Computed values

We ran r²SCAN+U on trigonal Mn3Nb6O11 (P-3m1) and found that its shear modulus μ is 77 GPa and its Young's modulus is 203 GPa.
We ran r2SCAN on La2Ni7 (R-3m) and found that its shear modulus μ is 47 GPa and its Young's modulus is 127 GPa.
When Nb3H2 (C2/m) is calculated with r2SCAN, the shear modulus μ is 46 GPa and the Young's modulus is 128 GPa.
When cubic CaTiF6 (Fm-3m) is calculated with r2SCAN, the shear modulus μ is 25.8 GPa and the Young's modulus is 68.2 GPa.
We ran r2SCAN on cubic YMgCu4 (F-43m) and found that its shear modulus μ is 49 GPa and its Young's modulus is 127 GPa.
We ran r²SCAN+U on triclinic SnV6O12 (P-1) and found that its shear modulus μ is 50 GPa and its Young's modulus is 130 GPa.
Experiment gives RbF (NaCl structure, Fm-3m) a Young's modulus of 33.35 GPa (polycrystal, 298 K, Voigt-Reuss-Hill average of single-crystal constants, from single-crystal elastic constants). Experiment gives RbF (rock salt, Fm-3m) a shear modulus of 12.74 GPa (single crystal, 300 K, Hill average from single-crystal constants, ultrasonic pulse). When rock-salt RbF (no spin) is calculated with r2SCAN, the shear modulus μ is 14.5 GPa and the Young's modulus is 37.4 GPa.
We ran r²SCAN+rVV10 on HgSO4·H2O (Pna21) and found that its shear modulus μ is 18 GPa and its Young's modulus is 49 GPa.
We ran r2SCAN on monoclinic Sc2NiSi (P2_1/m) and found that its shear modulus μ is 56 GPa and its Young's modulus is 142 GPa.
When orthorhombic Mg(NH3)2Cl2 (Imma) is calculated with r²SCAN+rVV10, the shear modulus μ is 12 GPa and the Young's modulus is 31 GPa.
We ran r²SCAN+rVV10 on monoclinic SmHfF7 (P2_1) and found that its shear modulus μ is 30 GPa and its Young's modulus is 68 GPa.
We ran r2SCAN on trigonal CaSiTeO6 (P312) and found that its shear modulus μ is 71 GPa and its Young's modulus is 180 GPa.
When Mg2ZnS3 (Cc) is calculated with r²SCAN+rVV10, the shear modulus μ is 24 GPa and the Young's modulus is 64 GPa.
We ran r²SCAN+U on monoclinic LiFeSi4O10 (P2/c) and found that its shear modulus μ is 36 GPa and its Young's modulus is 85 GPa.
We ran r2SCAN on orthorhombic YHf2N (Cmmm) and found that its shear modulus μ is 67 GPa and its Young's modulus is 168 GPa.
When orthorhombic FePd5 (Cmmm) is calculated with r2SCAN, the shear modulus μ is 66 GPa and the Young's modulus is 177 GPa.
We ran r2SCAN on Na3OCl (Pm-3m) and found that its shear modulus μ is 26 GPa and its Young's modulus is 63 GPa.
When CuTaO3 (R-3c) is calculated with r²SCAN+U, the shear modulus μ is 86 GPa and the Young's modulus is 228 GPa.
We ran r2SCAN on tetragonal ordered FeGa0.2Al0.8 (P4/mmm) and found that its shear modulus μ is 80 GPa and its Young's modulus is 203 GPa.
When tetragonal Li2CaI4 (P4_122) is calculated with r2SCAN, the shear modulus μ is 7 GPa and the Young's modulus is 19 GPa.
We ran r²SCAN+U+rVV10 on monoclinic Li2SnV3O8 (Cc) and found that its shear modulus μ is 71 GPa and its Young's modulus is 184 GPa.
We ran r2SCAN on rhombohedral BaAl2H8 (R-3m) and found that its shear modulus μ is 12 GPa and its Young's modulus is 31 GPa.
When monoclinic La3CuO6 (P2/m) is calculated with r²SCAN+U, the shear modulus μ is 53 GPa and the Young's modulus is 141 GPa.
When half-Heusler MgPtSb (F-43m) is calculated with r2SCAN, the shear modulus μ is 40 GPa and the Young's modulus is 106 GPa.